{"formula": "RbFe2Te3", "sg": "Cmcm", "case": "neutral Fe vacancy, 24-atom cell", "xc": "LDA", "near-Fermi-level density of states (DOS, window half-width ≈ 0.4 eV) [states/eV per atom]": 0.621, "spin polarization near the Fermi level [%]": 5.18, "total spin magnetic moment of the cell [μB]": 3.522, "maximum atom-resolved spin moment [μB]": 2.490}
{"formula": "HfTiZr4Ga4", "sg": "P4/m", "xc": "LDA", "total magnetic moment per atom [μB/atom]": 0.11}
{"formula": "Sc3Zn2In", "sg": "P4/mmm", "xc": "HSEsol", "calculated band gap [eV]": 0.00}
{"formula": "tetragonal Au-Sn compound Au₈Sn", "sg": "I4/mmm", "xc": "vdW-DF2", "near-Fermi-level density of states (DOS, window half-width ≈ 0.4 eV) [states/eV per atom]": 0.348}